(101) surface of α-cristobalite SiO2 with 4.9 Q³ silanols per nm², reaction Ta-O-H* + LaCp3 → Ta-O-La(C5H5)2* + CpH (next cycle's ligand exchange; following O-H* + TaCl5 → O-TaCl4* + HCl and then O-TaCl4* + H2O → O-TaCl3(OH)* + HCl and then O-TaCl3(OH)* + H2O → O-TaCl2(OH)2* + HCl and then O-TaCl2(OH)2* + H2O → O-TaCl(OH)3* + HCl and then O-TaCl(OH)3* + H2O → O-Ta(OH)4* + HCl; the grafted Ta is bonded to one O and one OH of the surface), 1.63 nm² supercell
functional: r2SCAN+rVV10
post-reaction bond distance R(La-O) of the newly formed bond: 2.37 Å

clean hexagonal 4H-SiC(11-20), surface Si atom (bonded to 3 C, and to Cl of the adsorbate; 0.1 Å below the adsorbate-free surface's top heavy atom) beside intact adsorbed SiMe3Cl, adsorbed at a surface density of 0.93 × 10¹⁴ per cm²
functional: r2SCAN on r2SCAN+rVV10 geometries
remark: at best metastable, as a reacted form is lower
ground-state Bader charge of Si: 2.72 e
Bader charge on Si in the core-hole state, including the charge of the hole: 1.87 e

cubic GaP, Y_Ga, lowest-energy configuration for each charge state
functional: r2SCAN meta-GGA
remark: not checked against measurements
one third of the trace of the isotropic elastic dipole tensor, Tr(P)/3, in the 0 charge state (positive if the defect expands the lattice): 10.9 eV

dangling bond of Si3≡Si• type near the Si(001)/HfSiO4 interface, 0.5 Å into the Si from interface 2, the lower (001) face of Si against HfSiO4, total charge 0, reaction: Si• + HF → Si-F + H
functional: HISS
remark: one path at one site in one model; not checked against measurements
asymptotic reaction energy (separated reactants to separated products): 0.19 eV

indium gallium oxide (amorphous, 1 In per 2 Ga), O atom (neighbours Ga at 1.82 Å (which has 4 O), Ga at 1.94 Å (5 O), Ga at 1.96 Å (5 O); 2.17 Å from the defect) at an O vacancy (charge +2; the missing O was bonded to 2 In and 1 Ga; nearest metals Ga at 2.1 Å, In at 2.2 Å, In at 2.4 Å, Ga at 2.9 Å and Ga at 3.4 Å)
functional: r2SCAN meta-GGA
remark: such values missed their lab check; a learned potential made the glass
¹⁷O NMR quadrupolar coupling parameter C_Q: 5.05 MHz
asymmetry η_Q of the quadrupole coupling tensor: 0.73

clean rutile TiO2 (110) surface, ordered monolayer of the carboxylic acid C12H22O2 (R-COOH → RCOO* + H*, R = undec-10-enyl, H* on a surface anion)
functional: optB88-vdW on rev-vdW-DF2 geometries
remark: this kind of calculation missed its lab check; sensitive to the slab's thickness; at one density or more, not every molecule is bonded to the surface; at one density or more, protons moved, so the layer isn't quite the equation's product
surface coverage that minimizes the energy per molecule (out of 2.61, 3.49 and 5.23): 2.61 molecules/nm²

amorphous mixed oxide of indium, gallium and zinc in the atomic proportions 5:1:6, O vacancy with one H 2.7 Å away (charge 0; as H on metal; the missing O was bonded to 2 In and 2 Zn; the metals nearest to the vacant site are In at 2.0 Å, Zn at 2.0 Å, In at 2.2 Å, Zn at 2.7 Å and Ga at 3.6 Å)
functional: r2SCAN meta-GGA
remark: not checked against measurements; a learned potential made the glass; this form is never the stable one in HSE06
overall ESR hyperfine broadening from In, Ga and H nuclei (standard deviation σ): 478.1 mT
rms width of the whole ESR spectrum from In, Ga and H hyperfine coupling with the dominant nucleus omitted: 14.3 mT
spin participation ratio (as a fraction of a cell of about 160 atoms): 0.031

ZrO2 glass, reaction Zr-O + HBr → Zr-Br + H-O of one molecule with one Zr-O bond, for one representative 2.18 Å Zr–O bond, attacked Zr coordinated by 7 O, leaving O by 3 Zr, at 102° and 103° to the breaking bond
functional: PBE0-D3(BJ) on r2SCAN+rVV10 geometries
remark: the same calculation in r2SCAN+rVV10 missed its lab check on reaction energies; a learned potential made the glass; other bonds change too; the search is unsure in glasses with a metal; the attacked bond doesn't fully break
energy of the product minus that of the free molecule plus the empty glass: 1.43 eV

HfN (Fm-3m, #225), In interstitial migration
functional: r2SCAN meta-GGA
Bader charge of In in the lowest-energy configuration: -0.82 e
magnetic moment of In in the lowest-energy state: 0 μB
ΔV_rel (ground state): 31.5 Å3
d_min(In-N) in the lowest-energy configuration: 2.02 Å
d_min(In-Hf) in the lowest-energy configuration: 2.48 Å

hydrolytic Mo–N bond cleavage with H3O⁺ in acidic aqueous solution (oxidised molybdenum nitride surface modelled as a MoO2(OH)-NHMoO2OH cluster), 1 M etchant, +3 explicit H2O, hydrolytic cleavage
functional: PBE0-D3(BJ)/SMD//B3LYP-D4
remark: this method missed its lab check; the change with temperature is unreliable; the metal has fewer neighbors than in many solids, so may react far more easily than its film; the metal may hold too few waters; ωB97M-V's barriers on metals are below measured ones; forms with a further bridge, which can be much lower, were left out
base-10 logarithm of the per-bond Eyring rate in s⁻¹ at 80 °C and an etchant concentration of 1 mol L⁻¹: 5.4
base-10 logarithm of the per-bond Eyring rate in s⁻¹ at 160 °C and an etchant concentration of 1 mol L⁻¹: 4.8

thermal ALD of Ti5Si3 on Si/Ti-terminated Ti5Si3(0001) from Ti(N(CH3)2)2Cl2, then SiHCl3, then H2, doses: 10 Pa for 2 s then 100 Pa for 10 s then 100 Pa for 10 s, with 5 s purges
functional: a mean-field microkinetic model on r2SCAN+rVV10//rev-vdW-DF2 (worse than guessing on published processes)
remark: this model missed its lab check; growth from the precursor alone may be false; the model has no sink for the precursor's carbon, so any that stays limits growth; some by-products' volatility is assumed; etching; that may be false, as this functional puts deposition too far uphill
net Si growth per cycle at 300 °C: -0.23 atoms/nm²
net Ti growth per cycle at 300 °C: -0.38 atoms/nm²

gas-phase dissociative electron attachment e⁻ + SeMe(OSiMe3) → Se(OSiMe3)⁻ + CH3
functional: r2SCAN-D4//ωB97X-D3(BJ)
remark: not checked against measurements
0 K thermochemical threshold energy: 0.43 eV

aqueous species Co(C10H12N2O8)(OH)³⁻, distorted octahedral, quartet, ligand bound by 2 amine N and 3 carboxyl O; ligand, in any protonation state: ethylenediaminetetraacetate
functional: ωB97M-V/SMD//B3LYP-D4 with no outer waters
HOMO energy level (E_HOMO): -8.202 eV
LUMO energy level (E_LUMO, potentially a diffuse state): 0.978 eV
continuum solvation energy: -1482.2 kJ/mol
μ (center-of-mass origin): 13.48 D

amorphous mixed oxide of indium, gallium and zinc in the atomic proportions 1:2:1, metal with a share of the trapped electrons at an O vacancy holding one H (charge -1; with two electrons trapped on metals)
functional: LAK on r2SCAN geometries
remark: such values missed their lab check; a learned potential made the glass; some sites may ionize in a larger cell; some sites aren't minima in HSE06; some sites include a lasting rearrangement of the glass; most sites are probably less stable than at charge +1
site-averaged magnitude of the ⁷¹Ga NMR quadrupolar coupling C_Q (21 such Ga sites): 22.6 MHz
lower end of the range of unsigned ⁷¹Ga quadrupole couplings C_Q at 21 such gallium sites: 6.9 MHz
⁷¹Ga QCC magnitude (C_Q), max. of 21 sites where the metal is Ga: 34.4 MHz
standard deviation (1σ) of the magnitude of the ⁷¹Ga quadrupolar coupling constant C_Q over 21 sites where that atom is Ga: 8.3 MHz

an adlayer of NH3 on Al/Ru-terminated RuAl(110), 1.01 nm² cell
functional: optB88-vdW//rev-vdW-DF2
remark: not checked against measurements
mean energy of adsorption per adsorbed species at 7.9 nm⁻² (more negative = stronger binding, zero = unbound): -0.54 eV

the aqueous equilibrium [Hf(C2H3O2)(OH)(H2O)4]²⁺ + C2H4O2 ⇌ [Hf(C2H3O2)2(H2O)4]²⁺ + H2O, ligand, in any protonation state: acetate
functional: r2SCAN-D4/SMD//B3LYP-D4 with 12 explicit outer waters
remark: not checked against measurements, and ωB97M-V/SMD's mean absolute error on binding constants is 2.5 log units
log K_eq at 25 °C: 3.8